| compound | case | theory | remark | intensity-weighted mean harmonic frequency [cm^-1] |
|---|---|---|---|---|
| α-cristobalite SiO2(101) with a single-silanol density of 4.9 nm⁻² | band of the Si-O stretch of OH bonded to Si (mixed with the motion of the slab's own bonds; the lower in wavenumber of 2 such; 2 modes per cell) at the reacting site after the step O-H* + SiMe2(NMe2)2 → O-SiMe2(NMe2)* + HNMe2, 1.6 nm² per periodic cell | rev-vdW-DF2 | such values missed their lab check in r2SCAN+rVV10; the product may have lower forms | 883 |